formula	system	functional	remark	O 1s binding energy shift without final-state effects, relative to the O average in the defect-free film [eV]	initial-state ΔBE(O 1s) vs. the same atom without the defect [eV]
amorphous InGaZnO4	O atom (bonded to 1 In, 1 Ga and 2 Zn; 3.62 Å from the defect) at interstitial H (charge -1; as H on metal; nearest metals In at 1.9 Å, In at 1.9 Å, Ga at 2.8 Å, Ga at 2.8 Å and Zn at 3.2 Å)	r2SCAN meta-GGA	not checked against measurements; a learned potential made the glass; usually not the lowest form at this charge; includes a lasting rearrangement of the glass; without the cell's charged background, about 0.2 eV higher per unit of positive charge; with the core hole its sign may differ	-0.34	-0.21